compound & symmetry & case & theory & remark & maximum local spin moment [μB] & lab value \\
\hline
UNCl (uranium nitride chloride) & P4/nmm & - & HSE06 hybrid DFT & - & 1.940 & - \\
LiCrBr4 & - & atomically thin sheet & optPBE-vdW & - & 2.912 & - \\
epsilon-gallium monoselenide & - & Ir_Se (site 2 of 2), 25% Ir & DD-PBE0 & doubtful & 0.758 & - \\
alpha-TeVO4 & P21/c & - & HSE06 hybrid DFT & - & 0.808 & - \\
MgLa2VO6 & R-3 & (11-20) face, 8.3 Å film & r2SCAN meta-GGA & doubtful: the result may have an error that comes from the set-up or the analysis & 0.810 & - \\
MnCu4In & P63mc & (10-10) face, 8.4 Å film & GGA-PBEsol & doubtful: the result may have an error that comes from the set-up or the analysis & 3.954 & - \\
CsAgF3 & C2/m & Cu substituting for Ag, 1 in 6 & GGA-PBEsol & doubtful & 0.370 & - \\
CoS2 & Pa-3 & - & HSEsol & - & 1.103 & ordered moment 0.882 μB (pyrite type, single crystal, for Co, 20 K, unpolarised neutron diffraction) \\